Simulation summary

C16H12F3NO2 [P-1] | r2SCAN+rVV10 | nearest neighbours (C–H): 1.08 Å | nearest neighbours (O–N): 1.22 Å | nearest neighbours (C–C): 1.34 Å | nearest neighbours (C–F): 1.34 Å
Cs2TiW3O12 [R-3m] | r²SCAN | nearest neighbours (W–O): 1.87 Å | nearest neighbours (Ti–O): 1.95 Å | nearest neighbours (Cs–O): 3.21 Å
BaAl<sub>2</sub>Te<sub>4</sub> [No. 97] | r2SCAN+rVV10 | nearest neighbours (Al–Te): 2.63 Å | nearest neighbours (Ba–Te): 3.60 Å
Pd<sub>2</sub>RhSe<sub>4</sub> [No. 2] | r²SCAN | nearest neighbours (Pd–Se): 2.49 Å | nearest neighbours (Rh–Se): 2.52 Å
Ti2Te2S [P21/m] | r²SCAN | nearest neighbours (Ti–S): 2.39 Å | nearest neighbours (Ti–Te): 2.73 Å
Hf2Cr3Co [C2/m] | r²SCAN | nearest neighbours (Cr–Cr): 2.46 Å | nearest neighbours (Cr–Co): 2.52 Å | nearest neighbours (Hf–Co): 2.79 Å
Ag<sub>6</sub>SnTe<sub>4</sub> [No. 42] | r2SCAN+rVV10 | nearest neighbours (Ag–Te): 2.81 Å | nearest neighbours (Sn–Te): 3.04 Å
CaBeB<sub>14</sub> [No. 74] | r²SCAN | nearest neighbours (B–B): 1.75 Å | nearest neighbours (Be–B): 1.98 Å | nearest neighbours (Ca–B): 2.48 Å
SrSn4(PO4)6 [R-3] | r²SCAN | nearest neighbours (P–O): 1.52 Å | nearest neighbours (Sn–O): 2.00 Å | nearest neighbours (Sr–O): 2.58 Å
VMnRu<sub>2</sub> [No. 225] | r²SCAN | nearest neighbours (Mn–Ru): 2.59 Å | nearest neighbours (V–Ru): 2.59 Å
Pt<sub>5</sub>AgGe [No. 123] | r²SCAN | nearest neighbours (Pt–Ge): 2.52 Å | nearest neighbours (Pt–Ag): 2.78 Å
Li<sub>2</sub>CuNbS<sub>4</sub> [No. 31] | r²SCAN | nearest neighbours (Nb–S): 2.28 Å | nearest neighbours (Cu–S): 2.29 Å | nearest neighbours (Li–S): 2.44 Å
Ba<sub>2</sub>NdIrO<sub>6</sub> [No. 225] | r²SCAN | nearest neighbours (Ir–O): 1.96 Å | nearest neighbours (Nd–O): 2.30 Å | nearest neighbours (Ba–O): 3.02 Å
K<sub>2</sub>Pb<sub>3</sub>I<sub>8</sub> [No. 12] | r2SCAN+rVV10 | nearest neighbours (Pb–I): 3.15 Å | nearest neighbours (K–I): 3.48 Å
RbGeCl<sub>2</sub>F [No. 11] | r2SCAN+rVV10 | nearest neighbours (Ge–F): 1.81 Å | nearest neighbours (Ge–Cl): 2.36 Å | nearest neighbours (Rb–F): 2.79 Å
TlBa<sub>2</sub>TaO<sub>6</sub> [No. 87] | r²SCAN | nearest neighbours (Ta–O): 1.99 Å | nearest neighbours (Tl–O): 2.24 Å | nearest neighbours (Ba–O): 2.81 Å
Mg<sub>2</sub>NiPt [No. 225] | r²SCAN | nearest neighbours (Mg–Ni): 2.67 Å | nearest neighbours (Mg–Pt): 2.67 Å
BiInSr2As [P21/m, #11] | r2SCAN+rVV10 | nearest neighbours (In–As): 2.69 Å | nearest neighbours (Sr–As): 3.15 Å | nearest neighbours (In–Bi): 3.43 Å
NaEuO<sub>2</sub> [No. 15] | r²SCAN | nearest neighbours (Eu–O): 2.33 Å | nearest neighbours (Na–O): 2.43 Å
CsPbAsCl6 [P312] | r2SCAN+rVV10 | nearest neighbours (As–Cl): 2.51 Å | nearest neighbours (Pb–Cl): 2.88 Å | nearest neighbours (Cs–Cl): 3.42 Å
ZnZr<sub>4</sub>N<sub>2</sub>S [No. 187] | r²SCAN | nearest neighbours (Zr–N): 2.25 Å | nearest neighbours (Zr–S): 2.64 Å | nearest neighbours (Zn–Zr): 2.93 Å
Cs2AgBiBr6 [Fm-3m] | r2SCAN+rVV10 | nearest neighbours (Ag–Br): 2.78 Å | nearest neighbours (Bi–Br): 2.84 Å | nearest neighbours (Cs–Br): 3.97 Å
In<sub>3</sub>SnI<sub>5</sub> [No. 15] | r2SCAN+rVV10 | nearest neighbours (Sn–I): 3.04 Å | nearest neighbours (In–I): 3.31 Å
Ag<sub>2</sub>GeBr<sub>4</sub> [No. 43] | r2SCAN+rVV10 | nearest neighbours (Ge–Br): 2.63 Å | nearest neighbours (Ag–Br): 2.80 Å